DFT results

| formula | case | functional | remark | average energy of the spin-minority Ta d-derived level within the conduction band, referenced to the valence-band maximum [eV] | minority-spin Ta d conduction-band level bottom above the VBM [eV] | upper edge of the minority-spin tantalum d level in the conduction band above the valence-band maximum [eV] | fractional occupation of the conduction-band Ta d level in the minority spin channel [%] | fraction of the minority-spin Ta d conduction-band state localized on Ta [%] |
|---|---|---|---|---|---|---|---|---|
| Zn2SnO4 (P4122) with Ta on 12.5% of the Zn sites (3.1×10²¹ cm⁻³) | periodic array of neutral dopants, site beside 6 O, at the undoped r2SCAN lattice, site symmetry 1, no spin-orbit coupling | TASK on r2SCAN geometries | not checked against measurements; its carriers are neither clearly free nor bound | 6.04 | 5.26 | 6.85 | 0.0 | 48 |